First-principles data

According to DFT (LDA), NbPd2 in Immm has a density of states N(E) averaged over approximately EF ± 0.2 eV of 0.627 states/eV per atom and an avg. Fermi velocity vF of 5.400 10⁵ m/s.
At the r²SCAN+SOC level, hexagonal AlHfTi6 in P-6m2 (+1% biaxial strain in the (0001) plane, other dimensions held) shows a density of states N(E) averaged over approximately EF ± 0.2 eV of 0.833 states/eV per atom, a strain energy of 2.959 meV/atom and a mean in-plane stress σ∥ (positive = tensile) of 2.623 GPa.
According to DFT (LDA), tetragonal Ti2ZrScAs2 in I4mm has a density of states N(E) averaged over approximately EF ± 0.2 eV of 0.729 states/eV per atom.
At the DFT-HSE06 level, tetragonal AlOs6Si in P4/mmm (on the lattice of Ni6AlSi) shows a density of states N(E) averaged over approximately EF ± 0.2 eV of 0.900 states/eV per atom.